Fr3Lu(PO4)2 [P-3m1], O vacancy, site 2d at 1/3 2/3 0.87, in the growth that favours it most; r2SCAN with HSE06 band edges (remark: further charges may be stable); E_f(q = +2, E_F = E_VBM) -3.47 eV; E_f(q = +1, E_F = E_VBM) -1.83 eV; E_f(q = 0, E_F = E_VBM) 1.03 eV
SrSeO4 [P21/c], Sm on Sr's site, in equilibrium with the phases into which the crystal would decompose; r2SCAN with HSE06 band edges; E_f(q = +1, E_F = E_VBM) -2.53 eV; E_f(q = 0, E_F = E_VBM) 1.98 eV; E_f(q = -1, E_F = E_VBM) 6.24 eV
ordered Sn0.5Ge0.5O2 [#65], point defect Sn_Ge, in the growth limit that most favours this defect; r2SCAN with HSE06 band edges; E_f(q = 0, E_F = E_VBM) 0.04 eV
α-potassium hydrogen fluoride [#140], point defect Ba_K, in the growth limit that most favours this defect; r2SCAN with HSE06 band edges (remark: further charges may be stable); E_f(q = +1, E_F = E_VBM) -4.17 eV